{"compound": "amorphous In-Ga-Zn oxide (In:Ga:Zn = 2:1:1)", "system": "11 non-hydroxyl O atoms (those within 4 Å of the defect) at interstitial H (charge +1; as a hydroxyl; nearest metals Zn at 2.3 Å, Ga at 2.4 Å, Zn at 2.9 Å, Zn at 3.0 Å and In at 3.0 Å)", "method": "DFT-r2SCAN", "remark": "not checked against measurements; a learned potential made the glass; the structure isn't a minimum in HSE06; without the cell's charged background, about 0.2 eV higher per unit of positive charge", "average initial-state O 1s BE shift vs. the same atoms in the defect-free cell [eV]": 0.16}
{"compound": "clean Ru(0001)", "system": "reaction Ru(tmm)(CO)3 → Ru(tmm)(CO)2* + CO* (Ru(tmm)(CO)3 = tricarbonyl(trimethylenemethane)ruthenium) at a full inhibitor layer of trimethylamine (bound by NMe3 → C3H8N* + ½ H2; 3.2 per nm²), 1.57 nm² cell", "method": "r2SCAN+rVV10", "remark": "other bonds change too; the inhibitors move aside, over an unknown barrier", "Bader charge of the reacting C atom at the transition state [e]": 0.59}
{"compound": "the aqueous reaction H2O + Hf(OH)3(OHfF(OH)2) → HfF(OH)3 + Hf(OH)4", "system": "undissociated molecules at 1 mol/L in pure water, no explicit solvent", "method": "r2SCAN-D4/SMD//B3LYP-D4", "remark": "checked against only a few measurements", "Δ_rG(25 °C) [kJ/mol]": 5.7}
{"compound": "the second transition state in the aqueous cleavage of the Si-N bond of Si(NH2)3-NHSi(CH3)3 (a cluster model of SiCN) by OH⁻", "system": "3 further explicit waters, etchant at 1 mol/L, associative path; at this point: H transfer", "method": "ωB97M-V/SMD//B3LYP-D4", "Wiberg bond order between the central Si and the leaving N": 0.48, "IAO charge on the central Si atom [e]": 1.69, "IAO charge on the leaving N [e]": -1.04}